crystal, theory, formation energy ΔE_f w.r.t. the atom in c-Si and a host carrying the same net charge [eV]
"interfacial O-Si⁴⁺-O hop of P in Si(111)/SiO₂ (model E, site 34, θ(Si-O-Si) = 155° and 145°, ε = +3.7%, q = +1)", "r2SCAN (VASP, on a learned potential's structure, mesh: 2)", 2.35
"Si hop in a-SiO₂ (model F, q = +1, path 30 across Si⁴⁺–O–Si⁴⁺, θ(Si–O–Si) = 135°)", HSE06, -0.89